| crystal | symmetry | theory | E_f [eV/atom] | measured |
|---|---|---|---|---|
| Fe₃Cd₂ | R3̄m | r²SCAN | 0.2 | - |
| TaNiSi | Pnma | r²SCAN | -0.7 | - |
| Al₂PN | R3̄m | r²SCAN | -0.8 | - |
| Mo₂MnB₂ | P4/mbm | r²SCAN | -0.5 | - |
| Mn₂AlCr₃S₈ | R3̄m | r²SCAN | -1.2 | - |
| Hf₆RuGa₂ | P6̄2m | r²SCAN | -0.4 | - |
| titanium monoxide | P6̄2m | GGA-PBEsol | -2.7 | TiO (cubic, Fm-3m): formation enthalpy = -519.7 kJ/mol (298 K) |
| MnPd₂ | Pnma | r²SCAN | -0.5 | - |
| Ba₃Ni₇C₂ | R3̄m | r²SCAN | 0.1 | - |
| CaHgSn | P6₃mc | r2SCAN+rVV10 | -0.6 | - |
| Mn₂RhPb | I4̄m2 | r²SCAN | -0.1 | - |
| LiCaMgSiN₃ | C2/m | r²SCAN | -1.2 | - |
| calcium pyroarsenate | C2 | r²SCAN | -2.3 | - |
| TbCu(SO4)(OH)3 | Pnma | r2SCAN+U | -1.9 | - |
| Cu₂Mg(PO₄)₂ | P1̄ | r2SCAN+U | -2.1 | - |
| calcium iron hydride | Fm3̄m | r2SCAN+rVV10 | -0.6 | - |